DFT results

WMoSi4 (space group Cmmm), (010) surface, 11.7 Å film
functional: vdW-DF-cx
remark: doubtful: it includes the strain energy of another functional's geometry
specific surface energy: 2.9 J m-2

SnZnLi3 (space group R3m), (11-20) surface, thickness t = 6.8 Å
functional: PBE
specific surface energy: 0.6 J m-2

GeSc2SeTe3 (space group Imm2), (100) surface, thickness t = 14.5 Å
functional: SevenNet-l3i5 (machine-learned potential)
specific surface energy: 0.1 J m-2

WNbGe2Si2 (space group Cm), (010) surface, thickness t = 8.2 Å
functional: r2SCAN+rVV10
remark: doubtful: it includes the strain energy of another functional's geometry
specific surface energy: 2.6 J m-2

galena (lead(II) sulfide), (001) surface, thickness t = 11.8 Å
functional: PBEsol
specific surface energy: 0.2 J m-2

HZO (HfZrO4) (space group P2_1), (001) surface, thickness t = 10.6 Å
functional: PBEsol
remark: doubtful: it includes the strain energy of another functional's geometry
specific surface energy: 2.6 J m-2

Pd2SiGe (space group Pmc2_1), (010) surface, thickness t = 18.5 Å
functional: PET-MAD-S 1.6 (machine-learned potential)
specific surface energy: 1.5 J m-2

2H delafossite copper gallium oxide, (11-20) surface, thickness t = 7.6 Å
functional: SevenNet-l3i5 (machine-learned potential)
specific surface energy: 0.9 J m-2

Pb4SnS5 (space group I4/mmm), (100) surface, 8.5 Å film
functional: r2SCAN
remark: doubtful: it includes the strain energy of another functional's geometry
specific surface energy: 0.2 J m-2

distrontium cuprate (Sr2CuO3) (space group Immm), (010) surface, thickness t = 6.0 Å
functional: PBEsol
specific surface energy: 1.4 J m-2

AlGa2InSb4 (space group R3m), (11-20) surface, thickness t = 6.6 Å
functional: PBE
remark: doubtful: it includes the strain energy of another functional's geometry
specific surface energy: 0.4 J m-2

IrCoSi2 (space group P21), (001) surface, 4.6 Å film
functional: LDA
remark: doubtful: it includes the strain energy of another functional's geometry
specific surface energy: 2.1 J m-2

BeCo (space group Pm-3m), (110) surface, 14.5 Å film
functional: LDA (VWN)
remark: doubtful: it includes the strain energy of another functional's geometry
specific surface energy: 3.3 J m-2

B2AlN3 (space group I-4m2), (100) surface, thickness t = 5.4 Å
functional: PBE
specific surface energy: 0.5 J m-2

CoFe4 (space group I4/mmm), (001) surface, thickness t = 7.1 Å
functional: r2SCAN+rVV10
remark: doubtful: it includes the strain energy of another functional's geometry
specific surface energy: 3.0 J m-2

FeB-type lanthanum monosilicide, (010) surface, thickness t = 5.9 Å
functional: PET-OMAD-S (machine-learned potential)
specific surface energy: 0.9 J m-2